Crystal  System  Method  Remark  Result
cleavage of the Si–Ge bond by HF in water for the SiH2(GeH3)-GeH3 cluster model of SiGe  microsolvated by 3 extra waters, 1 mol/L etchant, associative route  r2SCAN-D4/SMD//B3LYP-D4  this method missed its lab check  Gibbs energy of the reactant complex relative to the separated reactants (25 °C) 27.6 kJ/mol; Gibbs energy of the first intermediate relative to the separated reactants (adduct, 25 °C) 73.2 kJ/mol; Gibbs energy of the second transition state relative to the separated reactants (Si-Ge breaks, 25 °C) 90.7 kJ/mol; Gibbs energy of the second intermediate relative to the separated reactants (with the bond broken and a new group on the center, 25 °C) 89.1 kJ/mol; Gibbs energy of the product complex relative to the separated reactants (25 °C) -23.2 kJ/mol
reaction of the OH⁻ anion with Si(SiH3)2(OH)–GeH3 (model compound for SiGe) that cleaves the Si–Ge linkage in water  with 3 extra water molecules treated explicitly, 1 mol L⁻¹ etchant, direct pathway involving no adduct  r2SCAN-D4/SMD//B3LYP-D4  this method missed its lab check  Gibbs energy of the reactant complex relative to the separated reactants (25 °C) -22.8 kJ/mol; Gibbs energy of the first transition state relative to the separated reactants (Si-O forms and Si-Ge breaks, 25 °C) 37.6 kJ/mol; Gibbs energy of the intermediate relative to the separated reactants (with the bond broken and a new group on the center, 25 °C) -20.1 kJ/mol; Gibbs energy of the second transition state relative to the separated reactants (H transfer, 25 °C) -14.2 kJ/mol; Gibbs energy of the product complex relative to the separated reactants (25 °C) -79.9 kJ/mol
the aqueous cleavage of the Si-O bond of Si(OSiH3)2(NH2)-OSiH3 (a cluster model of silicon oxynitride) by acid hydrolysis with H3O⁺  3 further explicit waters, etchant at 1 mol/L, associative path  ωB97M-V/SMD//B3LYP-D4  this method missed its lab check  Gibbs energy of the reactant complex relative to the separated reactants (25 °C) 7.0 kJ/mol; Gibbs energy of the first transition state relative to the separated reactants (Si-O forms, 25 °C) 16.5 kJ/mol; Gibbs energy of the first intermediate relative to the separated reactants (adduct, 25 °C) 4.7 kJ/mol; Gibbs energy of the second transition state relative to the separated reactants (H transfer, 25 °C) 15.6 kJ/mol; Gibbs energy of the second intermediate relative to the separated reactants (adduct, 25 °C) 13.2 kJ/mol; Gibbs energy of the third intermediate relative to the separated reactants (adduct, 25 °C) 20.1 kJ/mol
reaction SiH(GeH3)F-H + F⁻ (Si-H cleavage, aqueous, SiGe cluster model)  microsolvated by 3 extra waters, 1 mol/L etchant, associative route  ωB97M-V/SMD//B3LYP-D4  this method missed its lab check  Gibbs energy of the reactant complex relative to the separated reactants (25 °C) 40.2 kJ/mol; Gibbs energy of the intermediate relative to the separated reactants (adduct, 25 °C) -0.7 kJ/mol; Gibbs energy of the second transition state relative to the separated reactants (Si-O forms, Si-H breaks and 2 H transfers, 25 °C) 94.8 kJ/mol; Gibbs energy of the product complex relative to the separated reactants (25 °C) -84.9 kJ/mol
aqueous oxidation of the Si-Si bond of SiH-Si under the dimer of a nine-atom cage cut from Si(100) and capped with H (a cluster model of silicon) by HO2⁻  with 3 extra water molecules treated explicitly, 1 mol L⁻¹ etchant, oxidation via a multistep mechanism  r2SCAN-D4/SMD//B3LYP-D4  this method missed its lab check  Gibbs energy of the reactant complex relative to the separated reactants (25 °C) 16.5 kJ/mol; Gibbs energy of the intermediate relative to the separated reactants (with the bond whole, 25 °C) 5.7 kJ/mol; Gibbs energy of the second transition state relative to the separated reactants (Si-O forms, Si-Si breaks and O-O breaks, 25 °C) 7.7 kJ/mol; Gibbs energy of the product complex relative to the separated reactants (25 °C) -478.0 kJ/mol
cleavage of the Si-N bond in SiF3-NHSiH3 (a Si3N4 model cluster) by aqueous F⁻  no further explicit waters, etchant at 1 mol/L, associative path  r2SCAN-D4/SMD//B3LYP-D4  this method missed its lab check; with so few waters the separated reactants lie too high, so the etchant seems too reactive  Gibbs energy of the reactant complex relative to the separated reactants (25 °C) -32.5 kJ/mol; Gibbs energy of the first transition state relative to the separated reactants (Si-F forms, 25 °C) -16.2 kJ/mol; Gibbs energy of the intermediate relative to the separated reactants (adduct, 25 °C) -121.6 kJ/mol; Gibbs energy of the product complex relative to the separated reactants (25 °C) 90.7 kJ/mol
aqueous cleavage of the Si-Si bond of Si(OSiH3)(SiH3)2-SiH3 (a cluster model of silicon under its native oxide) by water  neat H₂O, associative path, 3 added explicit H₂O  ωB97M-V/C-PCM//B3LYP-D4  this method missed its lab check  Gibbs energy of the reactant complex relative to the separated reactants (25 °C) 32.2 kJ/mol; Gibbs energy of the first transition state relative to the separated reactants (Si-O forms and 2 H transfers, 25 °C) 108.7 kJ/mol; Gibbs energy of the first intermediate relative to the separated reactants (adduct, 25 °C) 108.3 kJ/mol; Gibbs energy of the second transition state relative to the separated reactants (Si-Si breaks, 25 °C) 122.3 kJ/mol; Gibbs energy of the second intermediate relative to the separated reactants (with the bond broken and a new group on the center, 25 °C) 117.4 kJ/mol; Gibbs energy of the product complex relative to the separated reactants (25 °C) -67.4 kJ/mol
cleavage by H3PO4 in water of the Si–N bond of a corner SiF-NH unit in the silicon nitride cage cluster Si4(NH)6 with its remaining corners capped by H  microsolvated by 3 extra waters, 1 mol/L etchant, associative route  PBE0-D3(BJ)/SMD//B3LYP-D4  this method missed its lab check  Gibbs energy of the reactant complex relative to the separated reactants (25 °C) -5.6 kJ/mol; Gibbs energy of the first transition state relative to the separated reactants (Si-O forms, 25 °C) 22.3 kJ/mol; Gibbs energy of the first intermediate relative to the separated reactants (adduct, 25 °C) -24.0 kJ/mol; Gibbs energy of the second intermediate relative to the separated reactants (adduct, 25 °C) -28.0 kJ/mol; Gibbs energy of the product complex relative to the separated reactants (25 °C) -132.3 kJ/mol